Calculated properties

Sn-substituted Pca2₁ HfO2, 6.25% of cation sites, (111) film, 0% biaxial strain, one Hf30Sn2O64 SQS, lowest-barrier unconstrained switching path found, 32 f.u. by HSE06 on r2SCAN+rVV10 geometries (remark: not checked against measurements) -> ferroelectric switching barrier 54.6 meV per formula unit
gallium- and yttrium-codoped wurtzite AlN, with 4.17% and 4.17% of cation sites occupied, respectively, unstressed, one Al44Ga2Y2N48 SQS, +P to −P along the lowest unconstrained path located, 48 f.u. switched by r²SCAN (remark: not checked against measurements) -> ferroelectric switching barrier 82.7 meV per formula unit
Pca2₁ Hf0.5Zr0.5O2, (101) layer under equibiaxial strain of -3%, one Hf16Zr16O64 special quasi-random cell, domain-wall-free switching through Pbcm with oxygen displaced across the cation layers by LDA (remark: not checked against measurements) -> ferroelectric switching barrier 106.7 meV per formula unit, Ps along c (ΔP/2) 64.3 μC/cm²
polar orthorhombic (Pca21) ZrO2 with uncompensated vacancies on 1.56% of the O sites, (001) film at -2% biaxial strain, Zr32O63 cell, uniform polarization reversal with oxygen crossing the cation planes, through Pbcm by GGA-PBEsol (remark: not checked against measurements) -> ferroelectric switching barrier 108.8 meV per formula unit, end-point energy difference of the switching path (final minus initial) at fixed dopant arrangement 0.2 meV per formula unit, Ps along c (ΔP/2) 64.1 μC/cm²
wurtzite AlN with Mg on 8.33% of the cation sites and Si on 8.33% of the cation sites, (0001) film at +2% biaxial strain, one quasi-random Al40Mg4Si4N48 cell, lowest unconstrained path found for polarization reversal in 48 formula units by r2SCAN+rVV10 (remark: not checked against measurements) -> ferroelectric switching barrier 76.1 meV per formula unit
zinc- and silicon-codoped wurtzite Al0.75Sc0.25N, with 4.17% and 4.17% of cation sites occupied, respectively, unstressed, one Al32Sc12Si2Zn2N48 SQS, +P to −P along the lowest unconstrained path located, 48 f.u. switched by LDA (remark: not checked against measurements) -> ferroelectric switching barrier 73.7 meV per formula unit
beryllium- and silicon-codoped wurtzite GaN, with 16.7% and 16.7% of cation sites occupied, respectively, unstressed, one Ga32Be8Si8N48 SQS, +P to −P along the lowest unconstrained path located, 48 f.u. switched by GGA-PBEsol (remark: not checked against measurements) -> ferroelectric switching barrier 98.9 meV per formula unit
polar orthorhombic (Pca21) HfO2 with Mg on 3.12% of the cation sites and W on 3.12% of the cation sites, stress-free, one quasi-random Hf30MgWO64 cell, uniform polarization reversal through the tetragonal structure by r2SCAN+rVV10 (remark: not checked against measurements; the tetragonal structure is no minimum here, so the path may pass by others) -> ferroelectric switching barrier 75.1 meV per formula unit, end-point energy difference of the switching path (final minus initial) at fixed dopant arrangement -1.3 meV per formula unit, Ps along c (ΔP/2) 53.5 μC/cm²
polar orthorhombic (Pca21) HfO2 with Er on 6.25% of the cation sites and compensating vacancies on 1.56% of the O sites, (111) thin film, in-plane biaxial strain +2%, one Hf30Er2O63 quasirandom supercell, homogeneous ferroelectric switching with the path passing through the tetragonal polymorph by HSE06 on r2SCAN+rVV10 geometries (remark: not checked against measurements; the tetragonal structure is distorted) -> ferroelectric switching barrier 47.5 meV per formula unit
wurtzite AlN with Ca on 16.7% of the cation sites and Zr on 16.7% of the cation sites, (0001) film at -2% biaxial strain, one quasi-random Al32Ca8Zr8N48 cell, lowest unconstrained path found for polarization reversal in 48 formula units by r2SCAN+rVV10 (remark: not checked against measurements) -> ferroelectric switching barrier 37.6 meV per formula unit
polar orthorhombic (Pca21) HfO2 with La on 6.25% of the cation sites, compensating vacancies on 1.56% of the O sites and uncompensated vacancies on 3.12% of the O sites, stress-free, one quasi-random Hf30La2O61 cell, uniform polarization reversal through the tetragonal structure by r2SCAN+rVV10 (remark: not checked against measurements; an electronic state is unsure; the tetragonal structure is distorted) -> ferroelectric switching barrier 93.2 meV per formula unit, end-point energy difference of the switching path (final minus initial) at fixed dopant arrangement 65.6 meV per formula unit, Ps along c (ΔP/2) 43.6 μC/cm²
sodium- and aluminum-codoped wurtzite ZnO, with 4.17% and 4.17% of cation sites occupied, respectively, unstressed, one Zn44Na2Al2O48 SQS, +P to −P along the lowest unconstrained path located, 48 f.u. switched by GGA-PBEsol (remark: not checked against measurements) -> ferroelectric switching barrier 50.6 meV per formula unit
Ti-substituted Pca2₁ ZrO2, 12.5% of cation sites, ε = 0% (biaxial), (111) film, Zr28Ti4O64 SQS supercell, uniform P reversal, spacer and polar layers trading places by r2SCAN+rVV10 (remark: not checked against measurements) -> ferroelectric switching barrier 31.4 meV per formula unit, end-point energy difference of the switching path (final minus initial) at fixed dopant arrangement -0.6 meV per formula unit, Ps along c (ΔP/2) 50.1 μC/cm², out-of-plane spontaneous polarization 29.2 μC/cm²
polar orthorhombic (Pca21) HfO2 with Pr on 6.25% of the cation sites and compensating vacancies on 1.56% of the O sites, stress-free, one quasi-random Hf30Pr2O63 cell, lowest unconstrained path found for polarization reversal in 32 formula units by GGA-PBEsol (remark: not checked against measurements) -> ferroelectric switching barrier 46.2 meV per formula unit
indium- and gadolinium-codoped wurtzite AlN, with 16.7% and 16.7% of cation sites occupied, respectively, zero pressure, single Al32In8Gd8N48 SQS realization, uniform (no nucleation or domain walls) switching through the layered hexagonal structure by GGA-PBEsol (remark: not checked against measurements) -> ferroelectric switching barrier 243.5 meV per formula unit, end-point energy difference of the switching path (final minus initial) at fixed dopant arrangement -0.2 meV per formula unit, Ps along c (ΔP/2) 117.0 μC/cm²
polar o-phase of Hf0.5Zr0.5O2 (Pca2_1) with Si substituting 3.12% of the cations and 3.12% of the O sites left vacant without charge compensation, fully relaxed, one Zr16Hf15SiO62 SQS, uniform switching through the tetragonal P4_2/nmc structure by HSE06 on r2SCAN+rVV10 geometries (remark: not checked against measurements) -> ferroelectric switching barrier 32.8 meV per formula unit
polar orthorhombic (Pca21) Hf0.5Zr0.5O2 with Er on 6.25% of the cation sites and compensating vacancies on 1.56% of the O sites, (111) film, -2% biaxial strain, one Hf15Zr15Er2O63 SQS, lowest-barrier unconstrained switching path found, 32 f.u. by r2SCAN+rVV10 (remark: not checked against measurements) -> ferroelectric switching barrier 33.0 meV per formula unit
strontium- and hafnium-codoped wurtzite AlN, with 25% and 25% of cation sites occupied, respectively, zero pressure, single Al24Sr12Hf12N48 SQS realization, uniform (no nucleation or domain walls) switching through the layered hexagonal structure by LDA (remark: not checked against measurements) -> ferroelectric switching barrier 147.6 meV per formula unit, end-point energy difference of the switching path (final minus initial) at fixed dopant arrangement -5.4 meV per formula unit, Ps along c (ΔP/2) 98.3 μC/cm²
wurtzite ZnO with Ce on 2.08% of the cation sites and compensating vacancies on 2.08% of the cation sites, stress-free, one quasi-random Zn46CeO48 cell, uniform polarization reversal through the layered hexagonal structure by r2SCAN+rVV10 (remark: not checked against measurements) -> ferroelectric switching barrier 110.1 meV per formula unit, end-point energy difference of the switching path (final minus initial) at fixed dopant arrangement -0.1 meV per formula unit, Ps along c (ΔP/2) 88.6 μC/cm²
polar orthorhombic (Pca21) HfO2 with Si on 3.12% of the cation sites and Ti on 3.12% of the cation sites, stress-free, one quasi-random Hf30SiTiO64 cell, uniform polarization reversal through the tetragonal structure by HSE06 on r2SCAN+rVV10 geometries (remark: not checked against measurements; the tetragonal structure is distorted) -> ferroelectric switching barrier 43.2 meV per formula unit
polar orthorhombic (Pca21) Hf0.25Zr0.75O2 with Gd on 6.25% of the cation sites and compensating vacancies on 1.56% of the O sites, unstressed, one Zr23Hf7Gd2O63 SQS, +P to −P along the lowest unconstrained path located, 32 f.u. switched by r2SCAN+rVV10 (remark: not checked against measurements) -> ferroelectric switching barrier 33.1 meV per formula unit
polar orthorhombic (Pca21) HfO2 with Ca on 6.25% of the cation sites and Nb on 12.5% of the cation sites, stress-free, one quasi-random Hf26Nb4Ca2O64 cell, lowest unconstrained path found for polarization reversal in 32 formula units by r²SCAN (remark: not checked against measurements) -> ferroelectric switching barrier 43.5 meV per formula unit
polar orthorhombic (Pca21) Hf0.5Zr0.5O2 with Ba on 3.12% of the cation sites and compensating vacancies on 1.56% of the O sites, (111) film, -3% biaxial strain, one Zr16Hf15BaO63 SQS, lowest-barrier unconstrained switching path found, 32 f.u. by r2SCAN+rVV10 (remark: not checked against measurements) -> ferroelectric switching barrier 21.6 meV per formula unit
ZrO2 (polar orthorhombic, No. 29) doped with Y and Nb on 6.25% and 6.25% of the cation sites respectively, (001) layer under equibiaxial strain of +2%, one Zr28Y2Nb2O64 special quasi-random cell, domain-wall-free switching through Pbcm with oxygen displaced across the cation layers by r²SCAN (remark: not checked against measurements) -> ferroelectric switching barrier 155.4 meV per formula unit, end-point energy difference of the switching path (final minus initial) at fixed dopant arrangement 0.7 meV per formula unit, Ps along c (ΔP/2) 74.3 μC/cm²
zinc- and zirconium-codoped wurtzite AlN, with 8.33% and 8.33% of cation sites occupied, respectively, (0001) film, +2% biaxial strain, one Al40Zn4Zr4N48 SQS, lowest-barrier unconstrained switching path found, 48 f.u. by r²SCAN (remark: not checked against measurements) -> ferroelectric switching barrier 72.5 meV per formula unit
polar orthorhombic (Pca21) HfO2 with Sc on 12.5% of the cation sites and compensating vacancies on 3.12% of the O sites, (111) film at +2% biaxial strain, one quasi-random Hf28Sc4O62 cell, uniform polarization reversal with the polar and spacer layers swapping roles by HSE06 on r2SCAN+rVV10 geometries (remark: not checked against measurements) -> ferroelectric switching barrier 47.4 meV per formula unit
Si-substituted Pca2₁ Hf0.75Zr0.25O2, 3.12% of cation sites, fully relaxed, one Hf23Zr8SiO64 SQS, uniform switching through the tetragonal P4_2/nmc structure by r²SCAN (remark: not checked against measurements; the tetragonal structure is distorted) -> ferroelectric switching barrier 27.9 meV per formula unit, end-point energy difference of the switching path (final minus initial) at fixed dopant arrangement -2.2 meV per formula unit, Ps along c (ΔP/2) 45.9 μC/cm²
polar orthorhombic (Pca21) HfO2 with Y on 12.5% of the cation sites and compensating vacancies on 3.12% of the O sites, ε = 0% (biaxial), (111) film, Hf28Y4O62 SQS supercell, uniform P reversal, spacer and polar layers trading places by GGA-PBEsol (remark: not checked against measurements) -> ferroelectric switching barrier 46.9 meV per formula unit, end-point energy difference of the switching path (final minus initial) at fixed dopant arrangement 40.9 meV per formula unit, Ps along c (ΔP/2) 42.5 μC/cm²
Pca2₁ HfO2 with an uncompensated oxygen-vacancy concentration of 3.12% of the O sublattice, (001) film, -2% biaxial, Hf32O62 cell, uniform switching via Pbcm (O across cation planes) by GGA-PBEsol (remark: not checked against measurements) -> ferroelectric switching barrier 133.2 meV per formula unit, end-point energy difference of the switching path (final minus initial) at fixed dopant arrangement 0.0 meV per formula unit, Ps along c (ΔP/2) 66.0 μC/cm²
HfO2 (polar orthorhombic, No. 29) doped with Sr and W on 6.25% and 6.25% of the cation sites respectively, fully relaxed, one Hf28Sr2W2O64 SQS, uniform switching through the tetragonal P4_2/nmc structure by HSE06 on r2SCAN+rVV10 geometries (remark: not checked against measurements) -> ferroelectric switching barrier 27.1 meV per formula unit
polar orthorhombic (Pca21) HfO2 with S on 3.12% of the anion sites, Hf32O62S2 cell at zero stress, coherent polarization reversal along the Pbcm pathway, O ions moving across the cation planes by GGA-PBEsol (remark: not checked against measurements) -> ferroelectric switching barrier 121.4 meV per formula unit, end-point energy difference of the switching path (final minus initial) at fixed dopant arrangement 0.1 meV per formula unit, Ps along c (ΔP/2) 61.0 μC/cm²
ZrO2 (polar orthorhombic, No. 29) doped with Ca and Ta on 6.25% and 12.5% of the cation sites respectively, fully relaxed at zero stress, one Zr26Ta4Ca2O64 special quasirandom structure, uniform switching path that exchanges the polar and spacer layers by HSE06 on r2SCAN+rVV10 geometries (remark: not checked against measurements; the saddle didn't fully converge; the band's highest image may be no saddle; may be too low, as this method's own top may lie elsewhere; another path to the same state is lower) -> ferroelectric switching barrier 29.9 meV per formula unit